## Cs2B2S7 (space group C2/c)
r2SCAN+rVV10 results
me* at 14° from the (100) plane normal: 0.44 mₑ
electron m* at 14° relative to the c axis: 8.1 mₑ
electron effective mass along b: 12 mₑ

## Cs2PbUS4 (cesium lead uranium sulfide) (space group P2/m)
r2SCAN+rVV10 results
electron effective mass along b: 2.7 mₑ
me*[001]: 4.6 mₑ

## Zn2V3O8 (zinc vanadium oxide) (space group P-1)
r2SCAN+U results
effective mass of electrons at an angle of 2° to the crystallographic b axis: 2.3 mₑ
me* at 11° from the (100) plane normal: 6.1 mₑ

## BaTcH9 (barium technetium hydride) (space group P6_3/mmc)
r²SCAN results
electron eff. mass (ab plane): 2.2 mₑ
me*[001]: 0.70 mₑ

## Ba5Y8Mn4O21 (barium yttrium manganese oxide) (space group I4/m)
r2SCAN+U results
electron eff. mass (ab plane): 14 mₑ
me*[001]: 1.4 mₑ

## RbPo (space group Pbam)
r2SCAN+rVV10 results
effective mass of electrons along the crystallographic a axis: 0.37 mₑ
electron effective mass along b: 0.72 mₑ
me*[001]: 1.8 mₑ

## Rb2PuCl5 (space group Pnma)
r2SCAN+rVV10 results
electron effective mass along b: 2.8 mₑ

## LaMnPoO6 (space group C2/c)
r2SCAN+U results
electron effective mass along b: 1.2 mₑ
effective mass of electrons at an angle of 25° to the crystallographic a axis: 1.4 mₑ
effective electron mass at 2° to the [101] direction: 2.1 mₑ